Computed values

DFT-PBEsol run on AgPdLa2Ge2 in P-6m2 finished: elastic modulus C33 = 82.45 GPa, elastic modulus C44 = 34.41 GPa, free-carrier plasma energy averaged over all directions = 2.831 eV, intraband plasma frequency ω_p (E ∥ ab) = 3.293 eV, bare c-axis plasma frequency ω_p,c = 1.537 eV, orientationally averaged ρλ figure of merit = 24.91 10⁻¹⁶ Ω m²
r2SCAN+D3(BJ)-ATM run on Cd2Ca2AsS2Cl in Imm2 (remark: doubtful) finished: mean high-frequency relative permittivity = 6.749, directionally averaged long-wavelength refractive index = 2.598
PET-OMat-S (machine-learned potential) run on In2Cu2Co in P3m1 (remark: without LO-TO splitting) finished: highest phonon wavenumber at q = 0 (without LO–TO splitting) = 209 cm^-1
HISS run on GaRh in Pm-3m, on the lattice of CoGa finished: mean density of states in a window of roughly ±0.2 eV centred on E_F = 0.166 states/eV per atom, average Fermi velocity = 8.234 10⁵ m/s
DFT-HSE06 run on InAuTi4C2 in P-6m2 finished: enthalpy of formation = -0.8 eV atom⁻¹
DFT-r2SCAN run on MgBa3Ge2 in Pn-3m finished: calculated density = 4.112 g cm⁻³, average nearest-neighbor distance = 3.366 Å, unit-cell parameter a = 7.774 Å, mean nearest-neighbour (NN) distance of magnesium for a coordination number of 4 = 3.366 Å, mean nearest-neighbour (NN) distance of barium for a coordination number of 4 = 3.366 Å
r2SCAN+rVV10 run on CdSnTe2 in P3m1, +3% biaxial strain in the (0001) plane, other dimensions held (remark: without LO-TO splitting) finished: highest phonon wavenumber at q = 0 (without LO–TO splitting) = 167 cm^-1
SevenNet-0 (machine-learned potential) run on Cu6GaGe in P-6m2 finished: enthalpy of formation = -0.1 eV atom⁻¹
DFT-r2SCAN run on InAuTeSe in P1 (remark: doubtful) finished: harmonic mean of the directional hole effective masses = 1.117 m_0
DD-RSH-CAM run on MgCs2H4 in I4/mmm, +1.6% uniaxial strain along [100], other dimensions held finished: calculated bandgap energy = 5.1 eV
optB88-vdW run on WRuRhPt in Pmmm finished: V/N = 15 Å3/atom
MACE-MPA-0 (machine-learned potential) run on Al4AgCu3Ta4 in P2/m finished: Voigt–Reuss–Hill shear modulus = 96.50 GPa, Hill-averaged Young's modulus = 246.8 GPa, highest phonon frequency at q = 0 for the cell used in the calculation = 441.2 cm^-1, TaCuAl–TaAgAl mixing energy (Imma endmembers as reference) = 6.686 meV/atom, Poisson's ratio ν_H in the Hill approximation = 0.279, polycrystalline longitudinal elastic wave velocity v_l = 5.477 km s⁻¹
HISS run on Co3Si in P63/mmc, +2% biaxial strain in the (10-10) plane finished: calculated bandgap energy = 0.0 eV; vs observed: unstrained Co3Si (phase not stated): band gap = 0 eV (metallic, no gap)
DFT-PBEsol run on CdRbSbBr2Cl4 in C2 finished: enthalpy of formation = -1.2 eV atom⁻¹
HISS run on HfNbRuZn in I4/mmm, +1.12% shear strain between [001] and [110] finished: mean density of states in a window of roughly ±0.2 eV centred on E_F = 0.429 states/eV per atom, strain energy = 0.493 meV/atom, stress in shear = 0.854 GPa
WC run on Al2NiPd3La2 in P3m1 finished: mean density of states in a window of roughly ±0.2 eV centred on E_F = 0.610 states/eV per atom
DFT-HSE06 run on Pd2PtZr in P4/mmm finished: enthalpy of formation = -1.1 eV atom⁻¹
PET-OMat-S (machine-learned potential) run on Sn2GaCuBa in I4mm finished: elastic modulus C44 = 36.15 GPa, Poisson's ratio ν_H in the Hill approximation = 0.276, polycrystalline longitudinal elastic wave velocity v_l = 3.520 km s⁻¹, transverse elastic wave velocity in the polycrystal = 1.957 km s⁻¹, elastic Debye temperature θ_D = 220.7 K
DFT-PBEsol run on Ag3Zn in P63/mmc finished: mean density of states in a window of roughly ±0.2 eV centred on E_F = 0.252 states/eV per atom
DFT-PBEsol run on In2AuNi in P-3m1 finished: compression modulus = 102 GPa
DFT-r2SCAN run on MgZrNi4 in F-43m finished: mean density of states in a window of roughly ±0.2 eV centred on E_F = 0.578 states/eV per atom, free-carrier plasma energy averaged over all directions = 2.679 eV, orientationally averaged ρλ figure of merit = 21.07 10⁻¹⁶ Ω m²
HISS run on rock-salt CdS in Fm-3m, +1% biaxial strain in the (110) plane, other dimensions held finished: calculated direct band gap = 3.300 eV, strain energy = 2.433 meV/atom, ⟨σ_∥⟩ (tension positive) = 1.901 GPa; vs observed: unstrained CdS (hexagonal, P63mc): band gap = 2.42 eV
r2SCAN+D3(BJ) run on Sb2S2Se in R-3m (remark: doubtful) finished: harmonic mean of the directional hole effective masses = 0.846 m_0
DFT (LDA) run on RuPt2Cd in P4/mmm (remark: doubtful: it includes the strain energy of another functional's geometry) finished: enthalpy of formation = -0.1 eV atom⁻¹